HSE06 run on InAlSe2 (I4/mcm), P substituting for Se, 1 in 16 finished: density of states within about 0.4 eV of the Fermi level = 0.173 states/eV per atom
OFR2 run on LaRh2P2 (P3221) finished: density of states within about 0.4 eV of the Fermi level = 0.572 states/eV per atom